[PBE] Sc5Ga2N7 (R-3m), +1.5% biaxial strain in the (0001) plane, other dimensions held: reciprocal of the direction-averaged inverse hole effective mass = 0.622 m₀, ΔE vs. the undeformed cell = 7.378 meV/atom, mean in-plane normal stress in the tension-positive convention = 7.191 GPa
[PBE] sodium indate (#166), (0001) in-plane biaxial strain of +2.4%, no out-of-plane cell relaxation (remark: doubtful): reciprocal of the direction-averaged inverse hole effective mass = 2.019 m₀
[r2SCAN+D3(BJ)] Al2TeSe (P63mc): reciprocal of the direction-averaged inverse hole effective mass = 0.435 m₀, polycrystalline shear modulus in the Voigt-Reuss-Hill approximation = 16.62 GPa, Young's modulus (Voigt–Reuss–Hill average) = 41.50 GPa, elastic stiffness c11 = 87.01 GPa, elastic stiffness c12 = 22.83 GPa
[r2SCAN+rVV10] In₂SeS (#187): reciprocal of the direction-averaged inverse hole effective mass = 0.256 m₀
[PBEsol] Pb2ScNbO6 (P4/mmm) (remark: doubtful): reciprocal of the direction-averaged inverse hole effective mass = 0.441 m₀
[optB88-vdW] Li₂PNbS₆ (#146) (remark: doubtful): reciprocal of the direction-averaged inverse hole effective mass = 1.040 m₀
[mBJ] Sr4ZrSn3O12 (Pmmm), at 2 GPa (remark: doubtful): reciprocal of the direction-averaged inverse hole effective mass = 1.341 m₀
[PBEsol+D3(BJ)] GaAlP₂ (gallium aluminum phosphide) (#8), uniaxially strained by +2.4% along [010]: reciprocal of the direction-averaged inverse hole effective mass = 0.344 m₀
[PBE] CsNbWO₆ (cesium niobium tungsten oxide) (#74), ε_biax = +1.5% in the (100) plane: reciprocal of the direction-averaged inverse hole effective mass = 1.702 m₀, ΔE vs. the undeformed cell = 5.655 meV/atom, mean in-plane normal stress in the tension-positive convention = 3.711 GPa
[PBEsol] BaSr₂Hf₃O₉ (barium strontium hafnium oxide) (#164) (remark: doubtful): reciprocal of the direction-averaged inverse hole effective mass = 1.209 m₀
[WC] palmierite-type Sr₃P₂O₈, uniaxially strained by +1% along [112̄0]: reciprocal of the direction-averaged inverse hole effective mass = 1.859 m₀, ΔE vs. the undeformed cell = 0.517 meV/atom, uniaxial tensile stress (negative in compression) = 1.285 GPa
[r2SCAN] AlInC₃N₆ (#161): reciprocal of the direction-averaged inverse hole effective mass = 1.622 m₀